Computed values

Q: What does GGA-PBEsol give for tetragonal Cd₅OS₄ in I4̄m2 (remark: without LO-TO splitting)?
A: The highest optical phonon frequency at Γ is 360 cm^-1.